Mg6PdPt (R-3m); r2SCAN; mean Bader charge (Mg) 1.46 e; mean Bader charge (Pd) -4.14 e; mean Bader charge (Pt) -4.61 e
rhombohedral Tl$_{4}$BiSc$_{3}$Te$_{8}$ (R$\bar{3}$m, no. 166); r2SCAN+rVV10; mean Bader charge (Tl) 0.48 e; mean Bader charge (Bi) 0.85 e; mean Bader charge (Sc) 1.70 e; mean Bader charge (Te) -0.98 e
BaGdI4 (C2/c); r2SCAN+rVV10; mean Bader charge (Ba) 1.51 e; mean Bader charge (Gd) 1.41 e; mean Bader charge (I) -0.73 e
tetragonal Mg$_{2}$Rh$_{4}$In$_{2}$B (I4/mmm, no. 139); r2SCAN; mean Bader charge (Mg) 1.60 e; mean Bader charge (Rh) -0.96 e; mean Bader charge (In) 0.41 e; mean Bader charge (B) -0.18 e